r2SCAN with spin-orbit coupling, by independent particles and with the shift to HSE06's gap run on rhombohedral BiAlO₃ (R3c, No. 161), gap: HSE06, wavelength: 589, thickness: 500 finished: spread of the onset of absorption between polarisations with spin-orbit coupling = 0.00 eV, absorption coefficient at 589 nm with spin-orbit coupling = 0 per μm, limiting solar efficiency of a film 500 nm thick with spin-orbit coupling = 0.8 %, electronic permittivity by independent particles with spin-orbit coupling = 5.64, Abbe number with spin-orbit coupling = 16.8